| compound | system | theory | remark | thermodynamically stable charge state across the entire band gap of Si [e] |
|---|---|---|---|---|
| an O dangling bond (backed by one Si) with added F near the interface of SiO2 on Si(001) (model 2) | 3.8 Å into the amorphous SiO2 from interface 2 | HISS | one site in one model; shallow levels aren't counted; a lower structure may be missing; the passivant doesn't stay bonded at the defect; the defect moves or rebonds away from this site; its depth differs with its charge | -1 |
| O vacancy with added H and OH near the interface of HfO2/SiO2 on Si(001) | 0.1 Å inside the amorphous SiO2 layer from interface 1, the top (001) Si face | hybrid DFT (HSE06) | one site in one model; shallow levels aren't counted; a lower structure may be missing | 0.00 |